First-principles data

We ran HSEsol on BiSm$_{2}$O$_{2}$ (I4/mmm, no. 139) and found that its theoretical bandgap energy is 0.00 eV.
When a two-dimensional crystal of Sb$_{2}$S$_{2}$Te (R$\bar{3}$m, no. 166) (1L) is calculated with HSE06+D3, the theoretical bandgap energy is 1.52 eV.
When the (0001) Au$_{2}$PdMg$_{4}$ surface (R$\bar{3}$m, no. 166) (slab thickness = 21.9 Å) is calculated with r²SCAN+SOC, the theoretical bandgap energy is 0.00 eV.
When the (11$\bar{2}$0) Sc$_{2}$C surface (P$\bar{3}$m1, no. 164) (slab thickness = 8.2 Å) is calculated with HSEsol, the theoretical bandgap energy is 0.00 eV.